{"formula": "polar Pca2₁ phase of Hf0.5Zr0.5O2 with 12.5 cat.% Ga and compensating vacancies on 3.12% of O sites", "case": "ε_biax = +2%, (111) film, one Hf14Zr14Ga4O62 SQS, monodomain, axes: 1 long, 3 along P (P = 0 in fluorite)", "xc": "PBEsol", "remark": "not checked against measurements; the polar phase is strongly distorted", "stiffness tensor element c44 [GPa]": 56, "stiffness tensor element c55 [GPa]": 39, "stiffness tensor element c66 [GPa]": 55}
{"formula": "one aluminum atom on an unsupported 1T-PtS2 monolayer with two sulfur vacancies, one on each side, at the closest possible distance", "xc": "rev-vdW-DF2 on r²SCAN+rVV10 geometries", "remark": "the same calculation in r2SCAN+rVV10 missed its lab check; the empty opening is metastable; a lower state that displaces an atom of the sheet isn't counted", "E_ads at the most favorable site, referenced to the isolated atom, positive for binding [eV]": 4.77, "energy at the global minimum site vs. adatom on the pristine sheet [eV]": -3.04}
{"formula": "alpha-Al2O3", "sg": "R-3c", "case": "interstitial Pt, charge 0, atom: Pt with 3 O at 1.91 to 2.37 Å and 4 Al at 2.20 to 2.43 Å, part of the defect", "xc": "r²SCAN ΔSCF", "remark": "such values missed their lab check, which had only other elements", "ΔEB(Pt 4f) relative to Pt_Al (q = +1) [eV]": -4.62, "Pt 4f BE shift due to initial-state effects, relative to the Pt-on-Al defect at q = +1 [eV]": -5.03, "final-state screening term in ΔEB(Pt 4f) relative to Pt_Al(q = +1) [eV]": 0.41}
{"formula": "Si(111), Cl-capped at every top Si atom, with F in place of 5.2 Cl per nm²", "case": "surface area of 1.15 nm² per cell", "xc": "RPBE//r²SCAN+rVV10", "remark": "r2SCAN+rVV10 missed its lab check on level shifts", "ΔV_vac relative to the unmodified surface, referenced to the bulk-like potential in the slab interior [eV]": 0.46}
{"formula": "substitutional N on the O site in amorphous In-Ga-O (In:Ga = 2:1)", "xc": "r2SCAN", "remark": "a learned potential made the glass; not checked against measurements, and a related check on crystals missed", "standard deviation of the (+1/-1) charge transition level over sites [eV]": 0.27, "intersite standard deviation of the height of the (+1/-1) level above the top of the valence band [eV]": 0.24}
{"formula": "gas-phase ligand exchange MoH2Cp2 + BCl3 → MoHCp2Cl + BHCl2", "xc": "transition-state theory with Eckart tunneling on ωB97M-V//ωB97X-D3(BJ)", "remark": "not checked against measurements", "common logarithm of the high-pressure limiting rate coefficient in cm³ molecule⁻¹ s⁻¹ at 100 °C": -20.6, "common logarithm of the high-pressure limiting rate coefficient in cm³ molecule⁻¹ s⁻¹ at 200 °C": -19.5, "common logarithm of the high-pressure limiting rate coefficient in cm³ molecule⁻¹ s⁻¹ at 300 °C": -18.8, "common logarithm of the high-pressure limiting rate coefficient in cm³ molecule⁻¹ s⁻¹ at 400 °C": -18.2}
{"formula": "amorphous HfO2 with 6.7 OH per 100 Å² of surface", "case": "(cyclopentadienyl)tris(dimethylamido)hafnium adsorbed on a full inhibitor layer of trichloro(propyl)silane (bound by Si(nPr)Cl3 + H* → SiC3H7Cl2* + HCl; 2.5 per nm²), A = 1.19 nm² per cell", "xc": "optB88-vdW//r²SCAN+rVV10", "remark": "not checked against measurements; one patch of a glass that a learned potential made", "molecular adsorption energy (negative if bound) [eV]": -1.08}
{"formula": "dissociation of adsorbed Co(CH2CHCH2) into Co* and CH2CHCH2* on Co/Si-terminated CoSi(100)", "xc": "r²SCAN+rVV10//rev-vdW-DF2", "remark": "the same calculation in rev-vdW-DF2 missed its lab check; the energy of spin polarization is rev-vdW-DF2's; may be too high, as its change with spin is borrowed; DFT didn't follow the whole path; the slab's lower magnetic state isn't used", "activation energy (Ea) relative to the adsorbed reactant state [eV]": 1.47}
{"formula": "magnesium–tungsten neutral-atom pair in isolation", "case": "lowest electronic state found, interaction energy divided by the bare nuclear Coulomb repulsion", "xc": "scalar-relativistic r²SCAN", "remark": "not checked against measurements", "screening function of the repulsive pair potential at 0.6 Å": 0.0329, "screening function of the repulsive pair potential at 0.7 Å": 0.0223, "screening function of the repulsive pair potential at 0.8 Å": 0.0159}
{"formula": "amorphous ternary oxide containing gallium and zinc in a mole ratio of 1 to 2", "case": "O atom (neighbours Ga at 1.84 Å (which has 4 O), Zn at 1.87 Å (4 O), Zn at 1.99 Å (4 O); 2.63 Å from the defect) at an O vacancy (charge +2; the missing O was bonded to 1 Ga and 2 Zn; nearest metals Zn at 2.1 Å, Ga at 2.5 Å, Zn at 2.5 Å, Ga at 2.6 Å and Ga at 3.7 Å)", "xc": "HSE06 on r²SCAN geometries", "remark": "such values missed their lab check; a learned potential made the glass", "¹⁷O quadrupole coupling constant (C_Q) [MHz]": 5.47, "quadrupolar asymmetry parameter ηQ": 0.44}
{"formula": "gas-phase HfF4(NH3) fragmenting into HfF3(NH3) and atomic fluorine", "xc": "CCSD(T)//ωB97X-D3(BJ)", "remark": "not checked against measurements", "bond dissociation energy at 0 K [eV]": 7.09}
{"formula": "parallel-stacked bilayer BN sliding from the Ab Bc to the Ab Ca configuration", "case": "out-of-plane pressure of 4 GPa, stacking labeled bottom to top, anions in uppercase", "xc": "rev-vdW-DF2", "remark": "not checked against measurements; sensitive to the choice of valence shells", "sliding barrier ΔE [meV per unit cell]": 8.98, "area-normalized sliding barrier [meV/Å^2]": 1.648, "interlayer shear strength [MPa]": 565}
{"formula": "zinc-blende Si0.5Ge0.5", "case": "H_i–V_Si complex, ordered alloy, lowest-energy configuration for each charge state", "xc": "r2SCAN", "remark": "not checked against measurements", "algebraically smallest eigenvalue of Pij, the elastic dipole tensor, in the 0 charge state (positive if the crystal expands) [eV]": -12.0, "middle principal value of the elastic dipole tensor Pij at q = 0 (positive = expands the crystal) [eV]": -1.1, "largest eigenvalue of the defect force-dipole tensor at charge 0 (positive when the defect expands the lattice) [eV]": 4.2}
{"formula": "indium gallium zinc oxide (InGaZnO4)", "sg": "P2/m, no. 10", "case": "N_O, Ga and Zn arranged in rows, +1 charge state, total spin 1, oxygen site bonded to 2 Ga and 2 Zn at 1.99 Å on average, symmetry close to Cs", "xc": "HSE06", "remark": "such values missed their lab check; this charge is never the stable one; not corrected for spin contamination", "ZFS parameter D (spin-spin only) [MHz]": 36356, "absolute value of the rhombic ZFS parameter E (spin-spin part) [MHz]": 791}
{"formula": "SiBrCl3 on the Si-terminated (10-12) surface of TaSi2", "xc": "r²SCAN+rVV10//rev-vdW-DF2", "remark": "the same calculation in rev-vdW-DF2 missed its lab check on binding energies", "adsorption free energy in the harmonic approximation at 200 °C and 10 Pa [eV]": 0.81, "adsorption free energy in the harmonic approximation at 300 °C and 10 Pa [eV]": 1.05, "adsorption free energy in the harmonic approximation at 400 °C and 10 Pa [eV]": 1.30}
{"formula": "amorphous ternary oxide containing indium and zinc in a mole ratio of 5 to 1", "case": "In atom (bonded to 5 O; to 6 O without the defect; 2.71 Å from the defect) at an O vacancy holding two H (charge +2; as one H on metal and a hydroxyl; the missing O was bonded to 4 In and 1 Zn; nearest metals Zn at 2.0 Å, In at 2.3 Å, In at 2.6 Å, In at 2.7 Å and In at 2.8 Å)", "xc": "LAK on r²SCAN geometries", "remark": "such values missed their lab check, which had only other elements; a learned potential made the glass; the sign means little, as η is near 1", "¹¹⁵In quadrupolar coupling constant C_Q [MHz]": -143}
{"formula": "H3O⁺-assisted cleavage of the Si-Si bond in the silicon model cluster Si(OH)3-SiH3 by HF in water", "case": "associative route in 1 M pre-associated etchant with 3 extra explicit solvent waters", "xc": "LC-ωPBE-D3(BJ)/SMD//B3LYP-D4", "remark": "this method missed its lab check; the change with temperature is unreliable", "log10 of the reaction rate per bond in 1/s from the Eyring equation at 80 °C with the preassociated etchant complex at 1 M": -6.3}
{"formula": "free-standing (010) slab of polar orthorhombic (Pca21) Hf0.5Zr0.5O2 with 6 cation layers", "case": "[001] polar axis, Hf and Zr on alternating atomic planes, HF adsorbed on both surfaces at 2 per 27 Å² each", "xc": "r²SCAN on r²SCAN+rVV10 geometries", "remark": "not checked against measurements", "specific surface energy (mean of both faces, relative to the crystal and free HF at 0 K) [J m⁻²]": -1.0, "energy above the monoclinic bulk (space group P21/c), with HF referenced to the free molecule at 0 K [meV per cation]": -208.1, "relative energy of the parent bulk polymorph, referenced to bulk monoclinic P21/c [meV per cation]": 54.6, "ΔE_ads per HF vs. the bare slab (exothermic if negative) [eV]": -2.414}
{"formula": "amorphous In-Ga-Zn oxide (In:Ga:Zn = 4:2:3)", "case": "O atom (neighbours Ga at 1.86 Å (which has 4 O), Ga at 1.87 Å (4 O), In at 2.18 Å (6 O)), defect-free, quenched sample 3, 1 eV broadening, energy scale calibrated to ZnO's measured peak", "xc": "r²SCAN with a full core hole", "remark": "not checked against measurements; a learned potential made the glass", "absolute height of the 1st of 3 peaks in the oxygen K-edge absorption spectrum [Mb]": 1.03, "σ_abs at O K-edge peak 2 of 3 [Mb]": 1.08, "photoabsorption cross-section σ at the 3rd of 3 O K-edge peaks [Mb]": 0.39}
{"formula": "gaseous CrO2⁻", "case": "quartet, anion of: chromium dioxide", "xc": "ωB97X-D3(BJ)", "harmonic vibrational frequency of mode 1 of 3 (ascending order) [cm-1]": 232, "harmonic vibrational frequency of mode 2 of 3 (ascending order) [cm-1]": 905, "harmonic vibrational frequency of mode 3 of 3 (ascending order) [cm-1]": 958}
{"formula": "the 180° domain wall on (11-20) in wurtzite GaN", "case": "the armchair inversion boundary, at -2% biaxial strain across the polar axis", "xc": "r²SCAN+rVV10", "remark": "this method missed its lab check", "wall-normal expansion [pm]": 6}
{"formula": "aluminum–niobium neutral-atom pair in isolation", "case": "lowest-lying state found, measured from the free-atom dissociation limit", "xc": "scalar-relativistic ωB97M-V", "remark": "not checked against measurements", "E_int at R = 0.2 Å [eV]": 9910.5, "E_int at R = 0.25 Å [eV]": 6092.9, "E_int at R = 0.3 Å [eV]": 3968.9, "E_int at R = 0.35 Å [eV]": 2729.3, "E_int at R = 0.4 Å [eV]": 1963.2, "E_int at R = 0.45 Å [eV]": 1445.6}
{"formula": "amorphous 5:1:6 indium-gallium-zinc oxide", "case": "O atom (bonded to 2 In and 2 Zn at 1.88 to 2.22 Å), sample 4, generated by quenching, no defect introduced", "xc": "r²SCAN with semicore states", "remark": "such values missed their lab check; a learned potential made the glass", "¹⁷O quadrupole coupling constant (C_Q) [MHz]": -2.02}
{"formula": "zinc(II) oxide (ZnO)", "case": "Au_Zn, charge +2, spin 1/2, about Cs symmetry, nucleus: O with 1 Au at 2.03 Å and 3 Zn at 2.04 to 2.10 Å, 3.13 Å from the atom with the most spin", "xc": "HSE06", "¹⁷O A_iso [MHz]": -2.31, "¹⁷O anisotropic hfi parameter (A∥ − a)/2 [MHz]": -3.47, "oxygen-17 quadrupole coupling constant (QCC) [MHz]": -7.49, "electric field gradient asymmetry parameter": 0.03, "integrated spin magnetization in the atom's Voronoi volume [electrons]": 0.011, "p-orbital spin population in the atom's PAW sphere [electrons]": 0.011}